Calculations on chlorate of potash (KClO3) in Pnma, orthorhombic with r²SCAN + spin-orbit coupling yield a hole-band spin splitting of 0.00 meV, a VB spin-splitting coefficient α of 0.00 eV Å, a SOC-induced conduction-band spin splitting of 0.00 meV and a conduction-band spin-splitting coefficient α of 0.00 eV Å. With r²SCAN + spin-orbit coupling, we obtain for Ba2SiSe4 in Ama2, orthorhombic a hole-band spin splitting of 0.00 meV, a VB spin-splitting coefficient α of 0.18 eV Å and a SOC-induced conduction-band spin splitting of 0.00 meV. With r²SCAN + spin-orbit coupling, we obtain for FrSc(CO3)2 in C2/c a hole-band spin splitting of 0.00 meV, a VB spin-splitting coefficient α of 0.00 eV Å, a SOC-induced conduction-band spin splitting of 0.00 meV and a conduction-band spin-splitting coefficient α of 0.00 eV Å. With r²SCAN + spin-orbit coupling, we obtain for Sr3InP3 in Cmce a hole-band spin splitting of 0.00 meV, a VB spin-splitting coefficient α of 0.00 eV Å, a SOC-induced conduction-band spin splitting of 0.00 meV and a conduction-band spin-splitting coefficient α of 0.00 eV Å. With r²SCAN + spin-orbit coupling, we obtain for NaPa(AsO4)2 in I-4m2 a hole-band spin splitting of 0.00 meV and a SOC-induced conduction-band spin splitting of 33 meV. With r²SCAN + spin-orbit coupling, we obtain for AgVF6 in R-3, rhombohedral a hole-band spin splitting of 0.00 meV, a VB spin-splitting coefficient α of 0.00 eV Å, a SOC-induced conduction-band spin splitting of 0.00 meV and a conduction-band spin-splitting coefficient α of 0.00 eV Å. With r²SCAN + spin-orbit coupling, we obtain for C12H22N4O2 in Fdd2 a hole-band spin splitting of 0.00 meV and a SOC-induced conduction-band spin splitting of 0.00 meV. Calculations on Ba3Al2N4 in C2/c, monoclinic with r²SCAN + spin-orbit coupling yield a hole-band spin splitting of 0.00 meV, a VB spin-splitting coefficient α of 0.00 eV Å, a SOC-induced conduction-band spin splitting of 0.00 meV and a conduction-band spin-splitting coefficient α of 0.00 eV Å.